| Compound | Symmetry | System | Theory | Remark | Result |
|---|---|---|---|---|---|
| Si | Fd-3m | ordered alloy with Be on 1 of 16 Si sites, neutral Si15Be cell of symmetry F-43m, in shear on (111) along [11-2], other stresses relaxed | HSE06 on r2SCAN geometries | not checked against measurements; earlier instabilities weren't tested | ideal shear strength (estimated at r2SCAN's peak strain) 8.26 GPa |
| Fe | Im-3m | shear plane (110), shear direction [1-10], remaining stresses zero | PBEsol | this method missed its lab check; functionals differ widely for this metal | ideal shear strength (first peak of the true stress) 11.0 GPa; ratio of the ideal strength to the shear modulus 0.141 |
| InP | F-43m | shear plane (111), shear direction [-1-12], remaining stresses zero | r²SCAN | this method missed its lab check; in r2SCAN an instability sets in before the peak | ideal shear strength (first peak of the true stress) 9.07 GPa; ratio of the ideal strength to the shear modulus 0.338 |
| NbLiO3 | R3c | structure type LiNbO3, shear plane (01-12), shear direction [0-111], other σij = 0 | r²SCAN | this method missed its lab check | ideal shear strength (first peak of the true stress) 10.6 GPa; ratio of the ideal strength to the shear modulus 0.137 |